Crystal	Symmetry	Method	Computed energy band gap [eV]
CaPdO3	Pnma, No. 62	r2SCAN meta-GGA	0.56